Calculated properties

Q: What does r2SCAN+rVV10 give for Ag$_{2}$SSe (P$\bar{4}$m2, #115)?
A: The intraband plasma frequency for a-axis polarisation is 4.67 eV, the b-axis plasma frequency is 4.67 eV, the c-axis plasma frequency is 3.78 eV and the largest plasma energy ħω_p along any direction is 4.67 eV.

Task: estimate the r2SCAN+rVV10 result for Ta$_{3}$Te$_{4}$ (P6$_{3}$/m, #176).
Answer: intraband plasma frequency for a-axis polarisation 0.63 eV, b-axis plasma frequency 0.63 eV, c-axis plasma frequency 3.22 eV, maximum plasma frequency 3.22 eV and maximum-to-median ratio of the three principal plasma frequencies 5.1

Q: What does r2SCAN+rVV10 give for BiCu (Pmma, #51)?
A: The intraband plasma frequency for a-axis polarisation is 6.12 eV, the b-axis plasma frequency is 5.36 eV, the c-axis plasma frequency is 2.10 eV and the largest plasma energy ħω_p along any direction is 6.12 eV.

Task: estimate the r2SCAN+rVV10 result for BrCl$_{2}$Ge (P4/mmm, #123).
Answer: intraband plasma frequency for a-axis polarisation 3.24 eV, b-axis plasma frequency 3.24 eV, c-axis plasma frequency 4.16 eV and largest plasma energy ħω_p along any direction 4.16 eV

Q: What does r2SCAN+rVV10 give for Bi$_{2}$FO$_{3}$ (Pn$\bar{3}$m, #224)?
A: The intraband plasma frequency for a-axis polarisation is 1.88 eV, the b-axis plasma frequency is 1.88 eV, the c-axis plasma frequency is 1.88 eV and the largest plasma energy ħω_p along any direction is 1.88 eV.

Task: estimate the r2SCAN+rVV10 result for Hf$_{2}$Si$_{3}$ (I$\bar{4}$m2, #119).
Answer: intraband plasma frequency for a-axis polarisation 3.29 eV, b-axis plasma frequency 3.29 eV, c-axis plasma frequency 2.11 eV and largest plasma energy ħω_p along any direction 3.29 eV

Task: estimate the r2SCAN+rVV10 result for CsF$_{6}$In$_{3}$ (Fm$\bar{3}$m, #225).
Answer: intraband plasma frequency for a-axis polarisation 1.08 eV, b-axis plasma frequency 1.08 eV, c-axis plasma frequency 1.08 eV and largest plasma energy ħω_p along any direction 1.08 eV

Q: What does DFT (r2SCAN) give for CsTa2RuTe3 (P21/m)?
A: The intraband plasma frequency for a-axis polarisation is 0.14 eV, the b-axis plasma frequency is 2.48 eV, the c-axis plasma frequency is 0.16 eV and the maximum-to-median ratio of the three plasma frequency components, calculated with r2SCAN is 8.3.

Task: estimate the r2SCAN+rVV10 result for Bi4InS7 (Cm).
Answer: intraband plasma frequency for a-axis polarisation 2.09 eV, b-axis plasma frequency 2.47 eV, c-axis plasma frequency 1.92 eV and largest plasma energy ħω_p along any direction 2.47 eV

Q: What does r2SCAN+rVV10 give for IrZn$_{2}$ (Cmcm, #63)?
A: The intraband plasma frequency for a-axis polarisation is 4.13 eV, the b-axis plasma frequency is 4.17 eV, the c-axis plasma frequency is 6.95 eV and the largest plasma energy ħω_p along any direction is 6.95 eV.

Task: estimate the r2SCAN+rVV10 result for AsBa$_{3}$ (C2/m, #12).
Answer: intraband plasma frequency for a-axis polarisation 0.59 eV, b-axis plasma frequency 0.41 eV, c-axis plasma frequency 0.53 eV and largest plasma energy ħω_p along any direction 0.62 eV

Task: estimate the DFT (r2SCAN) result for RbPd2P2 (C2/c).
Answer: intraband plasma frequency for a-axis polarisation 3.56 eV, b-axis plasma frequency 4.60 eV, c-axis plasma frequency 0.45 eV and intermediate-to-minimum plasma frequency ratio 11.9

Task: estimate the r2SCAN+rVV10 result for Bi$_{2}$SbTe (R$\bar{3}$m, #166).
Answer: intraband plasma frequency for a-axis polarisation 8.33 eV, b-axis plasma frequency 8.33 eV, c-axis plasma frequency 8.78 eV and largest plasma energy ħω_p along any direction 8.78 eV

Q: What does r2SCAN+rVV10 give for Cs4Pd (I4/mmm)?
A: The intraband plasma frequency for a-axis polarisation is 1.43 eV, the b-axis plasma frequency is 1.43 eV, the c-axis plasma frequency is 1.70 eV and the largest plasma energy ħω_p along any direction is 1.70 eV.

Task: estimate the r2SCAN+rVV10 result for Ba$_{2}$O$_{6}$PbTl (C2/m, #12).
Answer: intraband plasma frequency for a-axis polarisation 2.65 eV, b-axis plasma frequency 2.90 eV, c-axis plasma frequency 2.62 eV and largest plasma energy ħω_p along any direction 2.90 eV

Q: What does r2SCAN+rVV10 give for Au$_{2}$Ta (P6/mmm, #191)?
A: The intraband plasma frequency for a-axis polarisation is 3.27 eV, the b-axis plasma frequency is 3.27 eV, the c-axis plasma frequency is 7.40 eV and the largest plasma energy ħω_p along any direction is 7.40 eV.